First-principles data

1. electron-induced heterolytic cleavage AlH2F → AlHF⁺ + H⁻ in the gas phase: B2GP-PLYP-D3(BJ)//ωB97X-D3(BJ) (remark: not checked against measurements) thermodynamic threshold (T = 0 K) 10.72 eV
2. breakdown of CHCHCHCHCH already adsorbed on Ni/Si-terminated NiSi(111) into CHCHCH* and C2H2*: harmonic transition-state theory on rev-vdW-DF2 (remark: this method missed its lab check on barriers) log10 of the forward rate constant in s⁻¹ at 200 °C 4.3, log10 of the forward rate constant in s⁻¹ at 300 °C 5.8, log10 of the forward rate constant in s⁻¹ at 400 °C 7.0, log₁₀(k_−1/s⁻¹), reverse step, per site with θ = 1 for each reacting adsorbate, T = 300 °C -0.1
3. adsorbed HF on fluorinated bixbyite-phase Y2O3(111) with an F density of 9.3 nm⁻², coverage 0.52 per nm², intact: r²SCAN+rVV10 (remark: not checked against measurements; one of several forms of this termination; at best metastable, as a reacted form is lower in r2SCAN+rVV10) adsorbate binding energy Eb (more negative = stronger binding) -0.89 eV
4. the first transition state in the aqueous cleavage of the Si-Cl bond of SiCl2(OH)-Cl by water (helped by HF), 3 further explicit waters, etchant at 1 mol/L, associative path; at this point: Si-O forms and H transfer: ωB97M-V/SMD//B3LYP-D4 Si–Cl(leaving group) Wiberg bond index 0.84, IAO-derived charge of the silicon center 1.39 e, net atomic charge of the leaving Cl from IAO population analysis -0.35 e, Si-O WBO (bond being formed) 0.23
5. gaseous Ge(dmamp)2, dmamp: 1-dimethylamino-2-methyl-2-propoxo: PBE0-D3(BJ) shortest Ge–O bond distance between the central atom and a ligand 1.848 Å, longest Ge–O distance from central atom to ligand 1.872 Å, shortest Ge–N bond distance between the central atom and a ligand 2.320 Å, longest Ge–N distance from central atom to ligand 2.536 Å, q(Ge) of the central atom, IAO 0.65 e, central-atom Ge charge from Bader charge analysis 1.25 e
6. monoclinic ZrO2 [P21/c], As on O's site, charge +2, spin 1/2, on the O site with 3 Zr at a mean 2.09 Å, about C1 symmetry, nucleus: Zr with 6 O at 2.05 to 2.21 Å and 1 As at 2.58 Å, 2.58 Å from the atom with the most spin: HSE06 (remark: this charge is never the stable one) net spin within the atom's Voronoi cell 0.057 electrons, s-orbital spin population in the atom's PAW sphere 0.005 electrons, p-orbital spin population in the atom's PAW sphere 0.002 electrons, integrated d spin density inside the atomic PAW sphere 0.031 electrons, f-orbital spin population in the atom's PAW sphere 0.001 electrons
7. Cl atom transfer from adsorbed SiCl3N(CH3)2 to the Si-terminated NiSi2(111) surface, leaving SiCl2N(CH3)2*: r²SCAN+rVV10//rev-vdW-DF2 (remark: the same calculation in rev-vdW-DF2 missed its lab check) intrinsic activation energy of the surface step, from the adsorbed reactant 0.84 eV, apparent activation barrier, referenced to the gas-phase reactant 0.21 eV
8. amorphous In-Ga-Zn oxide (In:Ga:Zn = 1:3:2), Zn atom (with a share of the trapped electrons; neighbours O at 1.95, 2.08 and 2.08 Å; nearest metal Ga at 2.38 Å; 2.48 Å from the defect) at interstitial H (charge -1; as a hydroxyl; nearest metals Zn at 2.4 Å, Zn at 2.5 Å, Ga at 2.5 Å, Zn at 2.8 Å and In at 3.1 Å): HSE06 ΔSCF on r²SCAN geometries (remark: not checked against measurements; a learned potential made the glass; metals trap two of the electrons, and in HSE06 such forms are almost never as stable as charge +1; includes a lasting rearrangement of the glass; without the cell's charged background, about 0.2 eV higher per unit of positive charge) ΔEB(Zn 2p) with respect to the pristine-film Zn average 0.09 eV
9. InGaZnO4 [P2/m, monoclinic], vanadium substituting for Ga, Ga and Zn ordered in rows, charge +1, spin 1/2, about Cs symmetry, nucleus: O with 1 V at 1.92 Å and 3 In at 2.21 to 2.29 Å, 1.92 Å from the atom with the most spin: HSE06 ¹⁷O Fermi contact term 2.58 MHz, ¹⁷O anisotropic hfi parameter (A∥ − a)/2 -4.45 MHz, eQV_zz/h at the ¹⁷O nucleus -1.15 MHz, asymmetry parameter η 0.67, net spin within the atom's Voronoi cell 0.019 electrons, p-orbital spin population in the atom's PAW sphere 0.005 electrons
10. β-Si3N4(0001) (NH2: 6.0 nm⁻², NH: 6.0 nm⁻²), band of the antisymmetric N-H stretch of hydrogen-bonded NH2 bonded to Si (the higher in wavenumber of 2 such; one mode per cell) at the reacting site after the step N-MoF5* + NH3 → N-MoF4(NH2)* + HF (earlier: MoF6 binds at N-H and loses F as HF; one surface proton had also moved), 1.5 nm² cell: PBEsol (remark: not checked against measurements; the product may have lower forms) IR intensity per cell with the field normal to the surface 8.0 km/mol
11. F⁺ fragment ion production via e⁻ + SiF(NCO) → Si(NCO) + F⁺ + 2e⁻ in the gas phase: B2GP-PLYP-D3(BJ)//ωB97X-D3(BJ) (remark: not checked against measurements) thermodynamic threshold (T = 0 K) 23.65 eV
12. gas-phase oxidative addition Ir(C2H4)(acac) + SiH4 → IrH(C2H4)(SiH3)(acac), acac: acetylacetonate: ωB97X-D3(BJ) silicon–hydrogen distance across the broken bond in the product 2.00 Å, Mayer bond order of the broken Si-H bond in the product 0.24, Ir-Si distance in the product (new bond) 2.29 Å, Mayer bond order of the new Ir-Si bond in the product 1.02, Ir-H distance in the product (new bond) 1.58 Å, Mayer bond order of the new Ir-H bond in the product 0.74
13. reaction Cu(iPr-amd)* → Cu* + iPr-amd* on Cu(111), iPr-amd: N,N'-diisopropylacetamidinate: optB88-vdW//rev-vdW-DF2 (remark: this method puts whole depositions too far uphill) ΔE_rxn (species adsorbed separately) 0.20 eV
14. SiO2 in a low-density amorphous state, one N2 molecule, at one cell's bottleneck, in a ring of 8 Si and 8 O atoms, centred 2.76 Å from the nearest atom of the undisturbed glass, closest contact N to O 2.84 Å: r²SCAN on r²SCAN+rVV10 geometries (remark: not checked against measurements; the glass is a bond-switching model; one of the path's saddles is unconfirmed, so the barrier may be too low; the top is approximate, as no saddle converged) permeation energy barrier ΔE_perm (top of the easiest pathway through the glass, with the free gas as zero) 0.10 eV, diffusion energy barrier ΔE_diff (top of the easiest pathway through the glass, with the lowest-energy site as zero) 0.20 eV
15. the aqueous cleavage of the Ti-N bond of Ti(OH)3-NHTi(OH)3 (a cluster model of the oxidised surface of a nitride of Ti) by H3PO4, 3 further explicit waters, etchant at 1 mol/L, a path on which the metal first binds the new group: PBE0-D3(BJ)/SMD//B3LYP-D4 (remark: this method missed its lab check; the change with temperature is unreliable; the metal has fewer neighbors than in many solids, so may react far more easily than its film; the metal may hold too few waters; ωB97M-V's barriers on metals are below measured ones; forms with a further bridge, which can be much lower, were left out) log₁₀(k_TST/s⁻¹) per bond (80 °C, [etchant] = 1 M) 8.0, log₁₀(k_TST/s⁻¹) per bond (160 °C, [etchant] = 1 M) 8.9
16. hcp Ru(10-11) with a flat, clean surface, cut with its top layer 0.34 Å above the next, 105 Å² surface cell: r2SCAN (remark: not checked against measurements) k∥-conserving fraction of electron reflection 1, interband reflection fraction for electrons 0.51